electron-impact ion-pair formation from gas-phase FSO3H yielding SO2F⁺ and OH⁻, parent molecule: fluorosulfonic acid by PBE0-D3(BJ)//ωB97X-D3(BJ) (remark: not checked against measurements) -> thermochemical threshold energy at 0 K 12.95 eV